DFT results

Q: What does r2SCAN+U give for monoclinic CuCoF6 [P2/c, #13]?
A: The volume is 11.5 Å³ per atom.

Task: estimate the HSE06+D3 result for NaCuBe2As2 [R-3m].
Answer: theoretical least direct gap 1.63 eV and density 4.68 g/cm³

Task: estimate the r2SCAN meta-GGA result for hexagonal Fe2Sc3Ga3S12 [P63, #173].
Answer: largest atomic moment 3.29 μB and magnetisation 0.00 T

Task: estimate the HSE06+D3 result for orthorhombic BiAuSCl2 [Cmcm, #63] (NSP calculation).
Answer: formation energy -0.61 eV per atom

Q: What does r2SCAN+rVV10 give for monoclinic Ca5V2N6 [C2/m, #12]?
A: The formation energy is -1.34 eV per atom.

Task: estimate the r2SCAN+rVV10 result for orthorhombic KAs2BrCl6 [Ima2, #46].
Answer: formation energy -1.11 eV per atom

Task: estimate the r2SCAN meta-GGA result for hexagonal WReB4 [P-6m2, #187].
Answer: density 12.31 g/cm³, cohesive energy 7.11 eV/atom and states at Fermi level 0.26 per eV per atom

Q: What does HSE06 hybrid DFT give for tetragonal RbSrTaO4 [P4/nmm, #129]?
A: The net magnetic moment is 0.00 μB per atom.